Simulation summary

GFN1-xTB (tight binding) run on WSSe in Pnnm, neutral W vacancy, 24-atom cell (remark: doubtful: it relaxed to a cell whose proportions differ from the given one's by over 8%) finished: calculated electronic gap between occupied and empty levels = 0.000 eV
r2SCAN run on orthorhombic V2O5 in Pmmn, #59, substitutional Te impurity at the vanadium site, 1 of 8 replaced finished: calculated electronic gap between occupied and empty levels = 0.000 eV
rVV10 run on Ga2Te2BrI in Cm, neutral Br vacancy, 36-atom cell finished: calculated electronic gap between occupied and empty levels = 0.212 eV
LDA run on Bi3Te2S in P-3m1, Ti substituting for Bi (next to 3 Bi), 1 in 18 finished: calculated electronic gap between occupied and empty levels = 0.000 eV
r2SCAN+rVV10 run on orthorhombic As10 In11 Sb2 Zn1 in Fmm2, #42 finished: calculated electronic gap between occupied and empty levels = 0.000 eV
HSE06 run on stannite-type Cu2HgSnSe4, substitutional Mo impurity at the Cu site, 1 of 8 replaced finished: calculated electronic gap between occupied and empty levels = 0.000 eV
LDA run on monoclinic Hg3 S1 Se2 in Cc, #9 finished: calculated electronic gap between occupied and empty levels = 0.000 eV
HSE12 run on rhombohedral Ba1 F6 Os1 in R-3m, #166 finished: calculated electronic gap between occupied and empty levels = 2.860 eV, largest single-site spin moment (m_max) = 1.270 μB
HSE06 run on orthorhombic In1 S3 Y1 Zn1 in Cmcm, #63, neutral Y on the Zn site, supercell size: 36 atoms finished: calculated electronic gap between occupied and empty levels = 0.703 eV, largest single-site spin moment (m_max) = 0.127 μB
HISS run on trigonal Cs1 O8 S2 V1 in P-3, #147, neutral Cs self-interstitial, supercell size: 36 atoms finished: calculated electronic gap between occupied and empty levels = 0.056 eV, cell spin magnetic moment = 7 μB, largest single-site spin moment (m_max) = 1.915 μB
HISS run on rhombohedral Ge1 In2 Ni1 O6 in R3, #146, neutral Ge on the Ni site, supercell size: 40 atoms finished: calculated electronic gap between occupied and empty levels = 2.302 eV, cell spin magnetic moment = 6 μB, largest single-site spin moment (m_max) = 1.771 μB
WC run on monoclinic ordered In0.5Al0.5As0.625Sb0.375 in Cm, #8, substitutional Si impurity at the Al site (site 1 of 4), 12.5% Si substitution finished: calculated electronic gap between occupied and empty levels = 0.000 eV
N12 run on rhombohedral Ge1 Sc2 Se4 in R3m, #160, neutral Se vacancy (site 4 of 4), supercell size: 28 atoms finished: calculated electronic gap between occupied and empty levels = 0.017 eV
RS-DDH run on hexagonal Fr1 O2 Y1 in P6_3/mmc, #194, neutral O self-interstitial, supercell size: 32 atoms finished: calculated electronic gap between occupied and empty levels = 2.281 eV, cell spin magnetic moment = 2 μB, largest single-site spin moment (m_max) = 0.951 μB
SCAN0 run on trigonal Al2 As5 In4 P1 in P3m1, #156, neutral As vacancy (site 2 of 5), supercell size: 36 atoms (remark: doubtful: the step to a band edge, which was taken from another method's bands, may not hold here) finished: calculated electronic gap between occupied and empty levels = 0.000 eV
HSE06 run on CuMoO4-III, substitutional Ti impurity at the Cu site, 1 of 4 replaced (remark: not the ground state) finished: calculated electronic gap between occupied and empty levels = 0.950 eV, cell spin magnetic moment = 1 μB, largest single-site spin moment (m_max) = 0.773 μB